{"compound": "Na2CeN2", "space_group": "P-3m1", "method": "r2SCAN+SOC", "valence spin splitting [meV]": 0.00, "valence spin splitting coefficient α [eV Å]": 0.00, "conduction spin splitting [meV]": 0.00, "conduction spin splitting coefficient α [eV Å]": 0.00}
{"compound": "CdSbSe2Cl", "space_group": "C2/m", "method": "r2SCAN+rVV10", "distance to the next valence band [eV]": 0.21}
{"compound": "Ta3Te4Se2", "space_group": "P3m1", "method": "r2SCAN+rVV10", "mean Bader basin volume (Ta) [Å³]": 15.4, "mean Bader basin volume (Te) [Å³]": 33.0, "mean Bader basin volume (Se) [Å³]": 30.1}
{"compound": "Zn4CoO5", "space_group": "P3m1", "method": "r2SCAN+U", "electron mass (in the ab plane) [m_e]": 0.23, "electron mass (along c) [m_e]": 0.31}